Computed values

amorphous Ga-Zn oxide (Ga:Zn = 5:1), Ga atom (bonded to 4 O; 3.95 Å from the defect) at an O vacancy holding one H (charge +1; as H on metal; the missing O was bonded to 3 Ga; nearest metals Ga at 1.6 Å, Ga at 1.9 Å, Ga at 2.3 Å, Ga at 3.2 Å and Ga at 3.6 Å) by HSE06 on r2SCAN geometries (remark: such values missed their lab check; a learned potential made the glass; includes a lasting rearrangement of the glass) => quadrupole coupling C_Q of ⁷¹Ga -14.0 MHz